Cd(0001) on a HfGeO₄(001) substrate; r2SCAN+rVV10; interfacial distance: 2.81 Å
RbSmS₂(0001)/GaS(0001); r2SCAN+rVV10 with HSE06 band edges (remark: 4f levels left out); valence band offset (RbSmS₂ relative to GaS): 1.85 eV; conduction band offset (RbSmS₂ relative to GaS): 2.66 eV
TaO₂(100) grown on MgAl₂O₄(111); r2SCAN+rVV10 (remark: this method failed a lab check: work of separation); W_sep: 2.41 J/m²
PbSe(100) grown on MgSb₂O₆(100); r2SCAN+rVV10; W_sep: 0.675 J/m²; shortest interatomic distance across the interface: 2.21 Å; interface dipole (ID): -2.22 eV
BaH₂(100) grown on AgGaTe₂(101); r2SCAN+rVV10; W_sep: 0.824 J/m²; shortest interatomic distance across the interface: 1.72 Å; interface dipole (ID): -0.723 eV
C2/m CuAl(10-1) on R-3m RbLuS2(10-11); r2SCAN+rVV10 (remark: this method failed a lab check: work of separation); W_sep: 0.639 J/m²
silver gallium aluminum sulfide (Ag₂GaAlS₄) [I4̄]; HSEsol; calculated band gap Eg: 2.64 eV
WS₂(0001)/MgPdF₆(0001), fit 2; r2SCAN+rVV10 with HSE06 band edges; valence band offset (WS₂ relative to MgPdF₆): 3.41 eV; conduction band offset (WS₂ relative to MgPdF₆): 0.677 eV
CuInS₂(101)/Si(111), fit 3; r2SCAN+rVV10 with HSE06 band edges; valence band offset (CuInS₂ relative to Si): -0.529 eV; conduction band offset (CuInS₂ relative to Si): -0.457 eV; vs observed: the interface of Si with CuInS2: valence band offset = 0.08 eV (in size, core-level XPS)
R3m MoS2(0001) on F-43m SiC(110), fit 3; r2SCAN+rVV10; W_sep: 0.367 J/m²; shortest interatomic distance across the interface: 3.17 Å; interface dipole (ID): 0.0111 eV
Ca-Pt-Ga compound CaPtGa [P2₁3]; r2SCAN meta-GGA; formation energy: -0.89 eV atom⁻¹
Cmcm InVO4(010) on C2/c Y2SiO5(20-1); r2SCAN+rVV10; W_sep: 1.45 J/m²; shortest interatomic distance across the interface: 1.73 Å; interface dipole (ID): 1.81 eV